First-principles data

| compound | symmetry | case | method | remark | result |
|---|---|---|---|---|---|
| gaseous Ti(MeCp)F2 | - | name: difluoro(methylcyclopentadienyl)titanium | ωB97M-V//ωB97X-D3(BJ) | not checked against measurements | adiabatic ionization energy 7.67 eV |
| electron-impact dissociative attachment of GaF(OH)2 gas forming Ga(OH)2 and F⁻ | - | - | r²SCAN-D4//ωB97X-D3(BJ) | not checked against measurements | thermochemical threshold energy at 0 K 1.94 eV |
| ruthenium monoaluminide | Pm-3m, No. 221 | Ru randomly substituted for Al, 11.8 defects per 100 lattice sites, i.e. 24% of the Al sublattice | r²SCAN on PBEsol geometries | run without spin, though such a defect may be magnetic | density of states at the Fermi level 0.73 states/(eV atom) |
| missing N atom near the interface of a Si2N2O film on Si(001) | - | interface 2, depth 3.2 Å into a-Si2N2O, 3 silicon neighbors | HSE | one site in one model; this method missed its lab check | isotropic Si-29 hyperfine coupling of the atom with the most spin (charge state 0) -856.8 MHz |
| calcium and silicon co-doped zinc blende AlN, 12.5 at.% Ca and 12.5 at.% Si on the cation sublattice | - | stress-free, Al36Ca6Si6N48 SQS supercell, one configuration | r²SCAN | not checked against measurements | lattice constant a 4.446 Å |
| low-density amorphous InGaZnO4 (5.53 g/cm³) | - | In atom (neighbours O at 2.09, 2.11, 2.17, 2.18, 2.21 and 2.47 Å; nearest metal Zn at 2.77 Å), defect-free, melt-quenched sample 2 | r²SCAN ΔSCF | not checked against measurements; a learned potential made the glass | core-level In 3d binding-energy shift (relative to its element's mean in the defect-free film) 0.18 eV |
| clean Co(0001) | - | reaction Ru(EtCp)2 → C14H17Ru* + H* (by C-H scission; Ru(EtCp)2 = bis(ethylcyclopentadienyl)ruthenium) at a full inhibitor layer of butanal (bound by butanal → C4H7O* + ½ H2; 6.1 per nm²), slab cell with a surface area of 1.47 nm² | rev-vdW-DF2//r²SCAN+rVV10 | not checked against measurements; a structure isn't fully relaxed; from a constrained structure, not a true saddle; the inhibitors move aside, over an unknown barrier | transition-state energy (relative to the separated reactants) 3.80 eV; activation barrier (from the adsorbed state) 4.25 eV; shift of the transition-state energy by the inhibitor (inhibited less uninhibited surface, each at its best site) 4.19 eV |
| SnO2:Mo (P42/mnm, 3.12% of Sn sites, [Mo] = 8.6×10²⁰ cm⁻³) | - | periodic neutral impurities, r2SCAN lattice of the undoped host, spin-orbit coupling neglected | TASK on r²SCAN geometries | not checked against measurements | calculated mean energy of the second-lowest majority-spin impurity band in the gap (above the valence band edge) 2.52 eV; calculated bottom of the second-lowest majority-spin impurity band in the gap (above the valence band edge) 2.51 eV; calculated top of the second-lowest majority-spin impurity band in the gap (above the valence band edge) 2.53 eV; filling of the second-lowest majority-spin impurity band in the gap 100 %; share on Mo of the second-lowest majority-spin impurity band in the gap 72 %; share on Mo's neighbors of the second-lowest majority-spin impurity band in the gap 19 % |